With HSE06-D3(BJ)//r²SCAN+rVV10 with a CCSD(T) cluster correction, we obtain for the reaction Ge-O-H* + AlMe3 → Ge-O-AlMe2* + CH4 (next cycle's ligand exchange; following O-H* + GeCl4 → O-GeCl3* + HCl and then O-GeCl3* + H2O → O-GeCl2(OH)* + HCl and then O-GeCl2(OH)* + H2O → O-GeCl(OH)2* + HCl and then O-GeCl(OH)2* + H2O → O-Ge(OH)3* + HCl; the grafted Ge is bonded to one O of the surface) on SiO2(101) (α-cristobalite, 4.9 single silanols/nm²) (1.63 nm² cell) (remark: r2SCAN+rVV10 missed its lab check on barriers) a forward barrier from the adsorbed state of 0.66 eV, a barrier height measured from the separated reactants of -0.56 eV and a reverse barrier from the adsorbed products of 1.78 eV.